First-principles data

F6PbRu in R-3, #148 by r2SCAN meta-GGA (remark: doubtful: the run may have ended in a false, metastable or unconverged electronic or spin state) → N(E) within ~0.2 eV of EF 0.615 states/eV per atom, electron spin polarization in an energy window around EF -100 %
ordered Zr0.25Ti0.75Zn in P4mm, #99 by DFT (PBEsol) → N(E) within ~0.2 eV of EF 0.780 states/eV per atom, G_Hill 53.04 GPa, Young's modulus (Voigt–Reuss–Hill average) 137.4 GPa, single-crystal elastic constant C11 161.8 GPa, single-crystal elastic constant C12 71.23 GPa, single-crystal elastic constant C13 95.14 GPa
AgScSn in P63mc, #186 by BLYP → N(E) within ~0.2 eV of EF 0.234 states/eV per atom
MgSrZn4 in P6/mmm, #191 by DFT (PBEsol) → N(E) within ~0.2 eV of EF 0.416 states/eV per atom, isotropically averaged Drude plasma energy 5.750 eV, ab-plane unscreened plasma frequency 6.754 eV, Drude plasma energy ħω_p along the c axis 2.820 eV, orientation-averaged ρλ product 12.88 10⁻¹⁶ Ω m², (ρλ)_ab 9.717 10⁻¹⁶ Ω m²